PBEsol run on Rh₂Ni₆La₄SiGe₇ (space group I4̄2m, tetragonal) finished: lowest optical phonon at the zone centre (negative if imaginary) = 87.37 cm⁻¹
r2SCAN run on Al₅CoPt₄ (space group P4/mmm, tetragonal) finished: volume = 14 Å³/atom
PBEsol run on Co₅CrTi₆ (space group Cmmm, orthorhombic) (remark: without LO-TO splitting) finished: top optical phonon = 338 cm-1
r2SCAN run on CaAg2Si2 (space group I4/mmm) finished: density of states within about 0.2 eV of the Fermi level = 0.268 states/eV per atom
PET-OMat-S (machine-learned potential) run on RuFe₂Cr (space group I4̄m2, tetragonal) finished: elastic Debye temperature = 410.0 K
r²SCAN+rVV10 run on C6H16CoN10O8 (space group P-1) finished: net moment = 0.1 μB/atom
r²SCAN+D3(BJ) run on W₃MoS₈ (space group Imm2, orthorhombic), [100] axis strained uniaxially by -1% finished: hole mass (harmonic mean over directions) = 0.684 m_e, energy relative to the unstrained cell = 1.426 meV/atom, uniaxial stress, positive in tension = -2.467 GPa
PBEsol run on V₂HgCdO₆ (space group P1, triclinic) finished: energy relative to the P1 order with 100% unlike pairs = 26.01 meV/atom
SCAN+rVV10 run on ZrS₃ (space group P2₁/m, monoclinic), strained +6.75% in shear between [001] and [010] finished: mean electron mass = 0.74 m_e
r2SCAN run on CoPt3Ni12 (space group P4/mmm) finished: net moment = 0.7 μB/atom
r²SCAN+rVV10 run on AgCN (space group R3m, rhombohedral) finished: hole mass (harmonic mean over directions) = 1.343 m_e
PBEsol run on Pd₂Ni₇ (space group P3̄1m, trigonal) finished: density of states within about 0.2 eV of the Fermi level = 1.663 states/eV per atom, spin polarisation near the Fermi level = -80.09 %, largest spin moment on one atom = 0.752 μB
HSE06 run on InZnPTe (space group R3m, rhombohedral) finished: mean electron mass = 0.10 m_e
HSE06 run on TiMnAgS₄ (space group Imma, orthorhombic), -3% equibiaxial strain in (001) finished: net moment = 0.0 μB/atom
r²SCAN-L run on B₇NP₆ (space group I4̄m2, tetragonal), +1.5% equibiaxial strain in (001) finished: hole mass (harmonic mean over directions) = 0.328 m_e
AM05 run on B19 RhMo, +2% equibiaxial strain in (100) finished: density of states within about 0.2 eV of the Fermi level = 0.864 states/eV per atom, mean Fermi velocity = 4.538 10⁵ m/s